r²SCAN predicts that a Si dangling bond (backed by one Ge, one O and one Si) with added Cl near the interface of SiO2 on Si0.5Ge0.5(001) strained to Si (at a depth of 0.7 Å in the Si0.5Ge0.5 from interface 2) (remark: one site in one model; the site was built around H, so may be tight; a lower structure may be missing; not checked against measurements) has a passivation energy ΔE_pass w.r.t. molecular Cl2 at EF − E_VBM = Eg/2 in Si0.5Ge0.5 (< 0 if exothermic) of -1.54 eV and a HCl-based passivation reaction energy with 1/2 H2 by-product (negative if exothermic), Fermi energy at mid-gap of Si0.5Ge0.5 of -0.57 eV.
r2SCAN+rVV10 predicts that a shorted capacitor of polar (Pca21) Hf0.5Zr0.5O2 (001) between Zr-ended ZrB2(0001) electrodes (8 cation planes thick, ordered alloy, AlB2-type ZrB2 strained to fit the film, abrupt single-domain model, polarization counted from cubic fluorite, polarized from bottom to top, with one O moved from the film's outermost layer into the electrode at the top interface, one per 79 Å², neutral cell) (remark: not checked against measurements; the moved atom left the layer that it was put in; the film became distorted at an interface) has a relaxed d_min(vac–Zr) of 2.00 Å, a relaxed d_min(vac–O) of 2.46 Å, a relaxed d_min(vac–Hf) of 1.90 Å, a nearest Zr distance from the moved O, relaxed geometry of 2.02 Å and a distance from the moved O to the nearest O (after relaxation) of 2.60 Å.
ωB97M-V//ωB97X-D3(BJ) predicts that the gas-phase oxygen transfer Rh(C2H4)2(acac) + N2O → RhO(C2H4)2(acac) + N2 (acac: acetylacetonate) (remark: this method missed its lab check on activation energies; spin-contaminated; a far lower saddle may exist) has a ΔH‡ (298 K, singlet path, vs. separated reactants) of 168.7 kJ mol⁻¹.
r2SCAN+rVV10 gives a BaTiO3/BaSnO3 superlattice (perovskite structure, (001) orientation) (1 then 1 cation planes, unstressed, s.g. Amm2) (remark: not checked against measurements) an effective number of neighbours coordinating titanium of 4.8, a maximum titanium offset with respect to its site in the ideal structure of 0.20 Å, a mean bond distance around Sn of 2.057 Å, a shortest Sn bond length of 2.043 Å, an effective number of neighbours coordinating tin of 6 and a maximum tin offset with respect to its site in the ideal structure of 0.04 Å.
GGA-PBEsol predicts that chromium replacing gallium in wurtzite gallium nitride (charge-neutral, N↑ − N↓ = 3) (remark: from a small supercell, whose images affect the defect strongly; the force constants are rough; sensitive to a small gap between the defect's levels) has a spring constant for stretching between chromium and the closest nitrogen atom of 8.0 eV/Å², a Cr–N stretching force constant for the 2nd nearest N atom of 8.8 eV/Å², a k_stretch(Cr–N) for the 3rd nearest N of 8.0 eV/Å² and a Cr–N stretching force constant for the 4th nearest N atom of 6.1 eV/Å².
HSE gives Tc on Al's site in wurtzite AlN [P63mc] (charge -2, spin 2, about Cs symmetry, nucleus: Al with 4 N at 1.87 to 1.90 Å, 5.09 Å from the atom with the most spin, mean of 2 alike) an integrated spin magnetization in the atom's Voronoi volume of 0.005 electrons, a local s-channel spin population (PAW-sphere projection) of 0.002 electrons, a p contribution to the site's PAW-sphere spin magnetisation of 0.002 electrons and a d-orbital spin population in the atom's PAW sphere of 0.001 electrons.
DD-PBE0 on HSE06 geometries predicts that F on O's site next to N on O's site in Si2N2O [Cmc21] (charge +1, spin 1/2, about Cs symmetry, nucleus: N with 3 Si at 1.68 to 1.74 Å, 2.64 Å from the atom with the most spin, mean of 2 alike) has a ¹⁴N Fermi contact hyperfine constant of 8.89 MHz, a ¹⁴N anisotropic hyperfine constant b (A∥ = a + 2b) of 2.43 MHz, an e²Qq/h (¹⁴N) of -1.89 MHz and an integrated spin magnetization in the atom's Voronoi volume of 0.041 electrons.
HSE predicts that a lanthanum-site vacancy paired with nitrogen replacing oxygen in rhombohedral LAO (most favourable atomic arrangement for each defect charge) (remark: rough, as the host's stress is far from linear; not checked against measurements) has a lowest of the three principal elastic dipole components, charge +2, Fermi level pinned to the VBM (positive = lattice dilation) of 2.8 eV, an intermediate principal value of the force dipole tensor (elastic dipole, positive for dilation of the crystal) in the +2 charge state, EF at the valence band top of 7.6 eV and a highest elastic dipole principal value for the defect with charge +2, Fermi level at the top of the valence band (expansion positive) of 15.3 eV.